compound; system; method; remark; core-level Ga 2p binding-energy shift (relative to its element's mean in the defect-free film) [eV]
amorphous Ga-Zn oxide (Ga:Zn = 5:1); "Ga atom (neighbours O at 1.85, 1.87 and 1.92 Å; H at 1.60 Å; nearest metal Ga at 2.80 Å; 1.6 Å from the defect) at an O vacancy holding one H (charge -1; as H on metal; the missing O was bonded to 3 Ga; nearest metals Ga at 1.5 Å, Ga at 1.5 Å, Ga at 1.8 Å, Ga at 3.3 Å and Ga at 3.5 Å)"; LAK ΔSCF on r2SCAN geometries; "not checked against measurements; a learned potential made the glass; metals trap two of the electrons; without the cell's charged background, about 0.2 eV higher per unit of positive charge"; -0.38